Formula	System	Theory	Remark	log10 k_des (k_des in s⁻¹) for the gaseous product at 250 °C	log10 of the probability of reaction per gas-surface collision at 250 °C
amorphous SiO2 with 4.1 OH per 100 Å² of surface	reaction O-H* + Ru(EtCp)2 → O-Ru(EtCp)* + EtCpH (Ru(EtCp)2 = bis(ethylcyclopentadienyl)ruthenium) at a full inhibitor layer of tris(dimethylamino)(methyl)silane (bound by SiMe(NMe2)3 + H* → SiC5H15N2* + C2H7N; 1.4 per nm²), 1.45 nm² supercell, gas pressure 10 Pa	transition-state theory on HSE06-D3(BJ)//r²SCAN+rVV10	not checked against measurements; one patch of a glass that a learned potential made; the slab has a lower form; with estimated vibrations	8.6	-25.5